Task: estimate the r²SCAN-D4//ωB97X-D3(BJ) result for the gas-phase dissociative ionization e⁻ + GaMe2(tBu) → GaMe(tBu)⁺ + CH3 + 2 e⁻ (remark: not checked against measurements).
Answer: thermodynamic energy threshold E_thr at 0 K 8.73 eV

Q: What does TASK give for near-interfacial V_O defect with one N atom added, a-SiO2 on a-InGaZnO4 (a-InGaZnO4 side of interface 1, d = 2.2 Å) (remark: one site in one model; a metastable level in HSE06; the glass itself may hold the carrier; includes a wider rearrangement of the stack; the same calculation in HSE06 missed its lab check)?
A: The Fermi level above the amorphous InGaZnO4 VBM at which charge states +1 and 0 have equal formation energy is 0.41 eV.

Q: What does DFT (r2SCAN) give for Lu-doped monoclinic Hf0.5Zr0.5O2 (P21/c) with Lu on 6.25% of cation sites and charge-compensating vacancies on 1.56% of O sites (in-plane cell vectors of the polar phase's (001) plane scaled by 0% biaxial strain, own orientation of lowest energy, one special quasi-random Hf15Zr15Lu2O63 cell) (remark: not checked against measurements)?
A: The shortest cell edge in the pseudocubic setting is 5.062 Å, the second-longest pseudocubic lattice parameter is 5.272 Å and the maximum pseudocubic lattice parameter is 5.310 Å.

Q: What does HISS give for a near-interface O vacancy in SiO2/4H-SiC(1-100) (1.2 Å into the amorphous SiO2 from interface 2, at a site bonded to 2 Si, Fermi level at the VBM of 4H-SiC, against O2 molecules) (remark: one site in one model; the defect moves or rebonds away from this site; not checked against measurements)?
A: The defect formation energy in charge state -1 is 9.05 eV and the defect formation energy in charge state -2 is 11.91 eV.

Task: estimate the DFT (r2SCAN) result for B4-type AlN with 16.7% of its cation sites occupied by Y, columnar dopant ordering along the c axis (σ = 0, Al40Y8N48 supercell) (remark: the same calculation in r2SCAN+rVV10 missed its lab check).
Answer: εxx^∞ (x ⊥ c) 4.71 and ε∞ (E ∥ c) 4.74

Task: estimate the rev-vdW-DF2 result for an ordered monolayer of the phosphonic acid C18H39O3P (R-PO(OH)2 → RPO3* + H2, R = octadecyl) on pristine (111) facet of Cu (grafting density 3.64 molecules/nm², 1 per simulation cell).
Answer: no. of gauche bonds in tails 0 per cell, average number of bonds to the surface 5 per molecule and average O(molecule)–Cu(surface) bond distance 2.08 Å

Q: What does rev-vdW-DF2 give for the surface reaction Co(CH3N(CH3)CH2CHN(CH3)CH3)(ads) → Co(ads) + CH3N(CH3)CH2CHN(CH3)CH3(ads) on CoAl(110), Al/Co-terminated (remark: this method puts whole depositions too far uphill; the program warned about an electronic state)?
A: The ΔEr (each adsorbed species calculated separately) is 0.14 eV.

Task: estimate the optB88-vdW//rev-vdW-DF2 result for the reaction Hf(N(CH3)2)2(NH2)* → Hf(N(CH3)2)(NH2)* + N(CH3)2* on Hf/N-terminated HfN(100) (remark: the same calculation in rev-vdW-DF2 missed its lab check; the program warned about an electronic state).
Answer: ETS − EIS, with the adsorbed reactant as initial state 0.76 eV

Task: estimate the rev-vdW-DF2 result for Si in place of one Al atom 2.4 Å below the Al(111) surface.
Answer: Δz of Si from the topmost clean-surface atoms (positive outward) -2.46 Å, off-centre displacement of the silicon atom 0.07 Å, d_min(Si–Al) 2.77 Å, Bader effective charge of Si -1.28 e and maximum relaxation distance of any host atom 0.08 Å

Q: What does r²SCAN+rVV10//rev-vdW-DF2 give for Ti(CH3CH(CH2)O) adsorbed on Si/Ti-terminated C54-TiSi2(131) (axes a < b < c) (remark: the same calculation in rev-vdW-DF2 missed its lab check)?
A: The ΔE_form (ref. Ti(s), CH4(g), H2O(g), H2(g)) is 0.46 eV.

Task: estimate the hybrid DFT (HSE06) result for amorphous indium gallium zinc oxide (In:Ga:Zn = 10:1:1 in atomic ratio) with interstitial hydrogen (averaged over sites, EF = CBM, ½H2 reference) (remark: a learned potential made the glass; not checked against measurements).
Answer: formation energy in charge state +1 -1.26 eV and formation energy E_form at net charge -1, using only hydride-type structures at net charge -1 1.39 eV

Task: estimate the optB88-vdW//rev-vdW-DF2 result for the surface reaction WOCl4* + Si* → WOCl3* + SiCl* on the Si-terminated (112) surface of tetragonal WSi2 (remark: the same calculation in rev-vdW-DF2 missed its lab check; the saddle has no imaginary mode on a rigid slab; the barrier may be far too high, as the path may not begin at the reactant's lowest pose).
Answer: Ea relative to separately adsorbed reactants 0.56 eV

Task: estimate the harmonic transition-state theory on optB88-vdW//rev-vdW-DF2 result for the reaction MoO2(acac)2* + O* → MoO2(CH3C(O)CC(CH3)O)(acac)* + OH* on Mo(110) (acac: acetylacetonate) (remark: the same calculation in rev-vdW-DF2 missed its lab check on barriers).
Answer: 200 °C forward rate constant per site at unit coverages, log10(k/s⁻¹) 1.2, 300 °C forward rate constant per site at unit coverages, log10(k/s⁻¹) 3.2 and 400 °C forward rate constant per site at unit coverages, log10(k/s⁻¹) 4.7

Q: What does rev-vdW-DF2 give for RuCp2 adsorbed on Al-terminated RuAl(100) (remark: this method missed its lab check on binding energies)?
A: The harmonic ΔG_ads at 200 °C, 10 Pa is 0.64 eV, the harmonic ΔG_ads at 300 °C, 10 Pa is 0.88 eV and the harmonic ΔG_ads at 400 °C, 10 Pa is 1.11 eV.

Q: What does DFT (r2SCAN) give for a Ga atom (neighbours O at 1.80, 1.83 and 1.90 Å; H at 1.64 Å; nearest metal Zn at 3.07 Å; 1.64 Å from the defect) at an O vacancy holding two H (charge +2; as one H on metal and a hydroxyl; the missing O was bonded to 2 Ga and 1 Zn; nearest metals Ga at 1.8 Å, Zn at 1.9 Å, Ga at 2.4 Å, In at 2.8 Å and Zn at 3.6 Å) in InGaZnO4 quenched into the amorphous state at 270 K ps⁻¹ (remark: not checked against measurements; a learned potential made the glass; includes a lasting rearrangement of the glass; without the cell's charged background, about 0.2 eV higher per unit of positive charge; with the core hole its sign may differ)?
A: The initial-state chemical shift of the Ga 1s binding energy from its mean in the defect-free film is 0.40 eV and the initial-state Ga 1s core-level binding energy shift relative to the same atom in the defect-free structure is -0.08 eV.

Task: estimate the r²SCAN+rVV10 result for P(NMe2)3 adsorbed on hydroxylated α-Al2O3(0001), with 15.3 bridging OH per nm² (coverage 0.73 per nm², intact).
Answer: deformation energy of the surface 0.05 eV, adsorbate strain energy (distortion/interaction analysis) 0.03 eV, interaction term of the adsorption energy, with adsorbate and surface in their deformed geometries -0.94 eV and nonlocal dispersion contribution to the adsorption energy -0.49 eV